Calculated properties

H2O adsorbed on Mo(321) by rev-vdW-DF2 => zero-point energy change on adsorption 0.07 eV, net Bader charge on the adsorbate -0.04 e, work function change on adsorption (one adsorbate per 1.11 nm²) -0.23 eV, highest harmonic wavenumber of the adsorbate 3586 cm-1